Simulation summary

DD-r²SCANH with spin-orbit coupling gives KTlCl<sub>2</sub> [P4/mmm] an excess of the least direct gap over the band gap by DD-r2SCANH of 0.00 eV.
DD-r²SCANH with spin-orbit coupling predicts that HgGa2Se4 [I-42m] has an excess of the least direct gap over the band gap by DD-r2SCANH of 0.00 eV.